First-principles data

LAK on r2SCAN geometries predicts that an O atom (bonded to 2 In, 1 Ga and 1 Zn at 1.91 to 2.25 Å) in InGaZnO$_4$ in a low-density amorphous state at 5.24 g/cm³ (defect-free, quenched sample 6) (remark: such values missed their lab check; a learned potential made the glass) has a quadrupole coupling C_Q of ¹⁷O of 2.25 MHz.